First-principles data

Formula, Symmetry, System, Method, Result
TiTa2Nb2, C2/m, "(110) surface, 8.7 Å film", GGA-PBEsol, average DOS within approximately ±0.2 eV of the Fermi level 1.461 states/eV per atom
Pt₃Pd₂, I4/mmm, "(110) slab, 7.8 Å film", HSE, average DOS within approximately ±0.2 eV of the Fermi level 0.951 states/eV per atom
NbAu₂Zn₃, P4/mmm, -, GGA-PBEsol, average DOS within approximately ±0.2 eV of the Fermi level 0.405 states/eV per atom; G_VRH 39.35 GPa; Hill Young's modulus E_H 108.5 GPa; C11 216.2 GPa; C12 110.7 GPa; C13 133.1 GPa
Ru₂CoNi, P-6m2, -, PBEsol+SOC, average DOS within approximately ±0.2 eV of the Fermi level 1.101 states/eV per atom; highest spin moment of any atom 0.942 μB; maximum absolute site-resolved orbital moment m_orb 0.033 μB